zinc-blende BN, C–Mg defect pair (C<sub>N</sub>–Mg<sub>B</sub>), charge +1, spin 1/2, about C1 symmetry, nucleus: B with 4 N at 1.52 to 1.58 Å, 1.52 Å from the atom with the most spin by r²SCAN on HSE06 geometries (remark: probably depends on the cell's size) → boron-11 quadrupole coupling constant (QCC) 0.37 MHz, spin density integrated over the atom's Voronoi cell -0.005 electrons
Ti/2H-WSe<sub>2</sub> (adatom on a free-standing monolayer, ε<sub>xx</sub> = ε<sub>yy</sub> = +4%) by HSE06 (remark: the same atoms are lower as another defect; such sites, shapes and spins missed their lab check) → net magnetic moment from spin at q = +2 2 μ_B, d(Ti–Se) to the nearest neighbour at q = +2 2.56 Å, z(Ti) − z(outer atomic plane), charge state q = +2 1.54 Å, Bader charge on Ti (q = +2) 1.34 e, net magnetic moment from spin at q = +1 3 μ_B, d(Ti–Se) to the nearest neighbour at q = +1 2.58 Å